{"formula": "Ge3In2Na2O12Si", "sg": "P1", "xc": "DFT-r2SCAN", "electron effective mass [electron masses]": 0.36}
{"formula": "LuBiO4", "sg": "P2/c", "xc": "DFT-PBEsol", "electron effective mass [electron masses]": 0.22}
{"formula": "FrGaS2", "sg": "C2/c", "xc": "r²SCAN+rVV10", "electron effective mass [electron masses]": 0.28}
{"formula": "MgSe2Te2Zn3", "sg": "Pm", "xc": "DFT-PBEsol", "electron effective mass [electron masses]": 0.11}
{"formula": "BiMg2SbSr", "sg": "Cmcm", "xc": "r²SCAN+rVV10", "remark": "doubtful", "electron effective mass [electron masses]": 0.31}
{"formula": "GaLiS4Sn", "sg": "I-4", "xc": "mBEEF", "electron effective mass [electron masses]": 0.51}
{"formula": "Al2NP", "sg": "Cm", "xc": "SCAN", "electron effective mass [electron masses]": 0.41}
{"formula": "Ga3In3S3Se2Te", "sg": "P31m", "xc": "PBEsol+D3(BJ)", "remark": "doubtful: the gap is so narrow that the bands may be inverted", "electron effective mass [electron masses]": 0.09}
{"formula": "HgK2S3SeSi", "sg": "Cm", "xc": "DFT-r2SCAN", "electron effective mass [electron masses]": 0.26}
{"formula": "LiSe2Y", "sg": "P-3m1", "xc": "DFT-r2SCAN", "electron effective mass [electron masses]": 0.57}
{"formula": "As2CaO6", "sg": "C2/m", "xc": "DFT-PBEsol", "electron effective mass [electron masses]": 0.51}
{"formula": "F6HfSn", "sg": "Fm-3m", "xc": "GLLB-SC", "electron effective mass [electron masses]": 0.98}
{"formula": "indium phosphate", "sg": "F-43m", "xc": "DFT (LDA)", "electron effective mass [electron masses]": 0.52}
{"formula": "Se2SnSr", "sg": "Cm", "xc": "DFT-PBEsol", "remark": "doubtful: the gap is so narrow that the bands may be inverted", "electron effective mass [electron masses]": 0.14}
{"formula": "InS3Sb", "sg": "Cmc2_1", "xc": "HSE06+D3(BJ)", "electron effective mass [electron masses]": 0.30}
{"formula": "CdSnGeO4", "sg": "Pmc21", "xc": "DFT-HSE06", "electron effective mass [electron masses]": 0.82}
{"formula": "BBr2MgO3TlZn", "sg": "R3", "xc": "DFT-r2SCAN", "electron effective mass [electron masses]": 0.54}
{"formula": "Cl6In2KY", "sg": "R3", "xc": "DFT-r2SCAN", "remark": "doubtful: two programs disagree under PBEsol", "electron effective mass [electron masses]": 0.99}
{"formula": "Cl2Cs3N6Rb", "sg": "P4", "xc": "DFT-PBEsol", "electron effective mass [electron masses]": 0.79}
{"formula": "AsSSe2Zn", "sg": "P-1", "xc": "HSE06+D3(BJ)", "remark": "doubtful", "electron effective mass [electron masses]": 0.20}
{"formula": "Cl3Cs2Tl", "sg": "Immm", "xc": "AK13", "remark": "doubtful", "electron effective mass [electron masses]": 1.03}
{"formula": "BaN2Sn", "sg": "I-42d", "xc": "DFT-r2SCAN", "electron effective mass [electron masses]": 0.32}
{"formula": "AlGaN3Sc", "sg": "I4mm", "xc": "MN15-L", "remark": "doubtful", "electron effective mass [electron masses]": 0.31}
{"formula": "CaLaO6TaZn", "sg": "Cm", "xc": "DFT-HSE06", "remark": "doubtful", "electron effective mass [electron masses]": 1.03}